DFT results

* KLa₂AgS₄ (Cmcm, no. 63): HSE06 hybrid DFT calculated energy band gap 2.35 eV
* Rb4AsH (C2/c): HSE06 hybrid DFT calculated energy band gap 0.89 eV
* Er₂OS₂ (P2₁/c, no. 14): HSE06 hybrid DFT (remark: 4f levels left out) calculated energy band gap 3.63 eV
* AcPtP (P6₃/mmc, no. 194): HSE06 hybrid DFT calculated energy band gap 0.00 eV
* C₁₀H₈CuN₂O₆PV (P1̄, no. 2): HSE06 hybrid DFT calculated energy band gap 3.74 eV
* NH4MnBr3 (P63): r2SCAN+U+rVV10 calculated energy band gap 4.03 eV
* K₂Hg(BrO₃)₂(NO₃)₂ (Pnnm, no. 58): r2SCAN meta-GGA calculated energy band gap 2.87 eV
* NH₄AlCl₄ (I4₁/a, no. 88): HSE06 hybrid DFT calculated energy band gap 6.72 eV
* BaYNiS3 (Cmcm): HSE06 hybrid DFT calculated energy band gap 1.15 eV
* Sn₄GeTe₅ (R3̄m, no. 166): HSE06 hybrid DFT calculated energy band gap 0.19 eV
* TlBa₂CuO₅ (Tl-1201): HSE06 hybrid DFT calculated energy band gap 0.00 eV
* ScTaPt₂Sn₂ (Pmn2₁, no. 31): HSE06 hybrid DFT calculated energy band gap 1.02 eV